Calculated properties

We ran r2SCAN+rVV10 on a loss peak (mostly the O-H stretch of OH bonded to Hf and Si) in the infrared difference spectrum (after less before, reacting groups only, field normal to the surface, 20 cm-1 line width) of the step Hf-O-H* + SiCl4 → Hf-O-SiCl3* + HCl (earlier: HfCl4 binds at O-H and loses Cl as HCl, then H2O replaces the grafted group's Cl with OH, releasing HCl (three times)) on hydroxylated (101) face of α-cristobalite SiO₂ with 4.9 OH nm⁻² present as single silanols (1.6 nm² cell) (remark: such values missed their lab check in r2SCAN+rVV10; the product may have lower forms) and found that its harmonic vibrational frequency is 3689 cm^-1.